Simulation summary

DFT-PBEsol run on Ba4PbAt4, slab cut parallel to the (001) plane, about 11 Å thick (on the ordered crystal's own axes) finished: lattice constant a = 5.090 Å, lattice constant b = 16.78 Å, mean distance to the nearest neighbour = 3.442 Å, height between the outermost atoms = 8.711 Å
DFT-r2SCAN run on Sc2Cu2In in P4/mbm, Pt substituting for Cu, 1 in 12 finished: lattice constant a = 7.263 Å, lattice constant c = 3.413 Å, mean distance from the doped site to its 9 nearest neighbours = 2.759 Å, change in volume per atom = 0.495 %
DFT-r2SCAN run on CdO in Fm-3m finished: lattice constant a = 4.706 Å [experiment: a = 4.68 Å (cubic)]
DFT-HSE06 run on HP2-silicon disulfide in P2_1/c finished: lattice constant a = 7.441 Å, lattice constant b = 7.550 Å, lattice constant c = 15.23 Å, β of the conventional cell = 101.3 °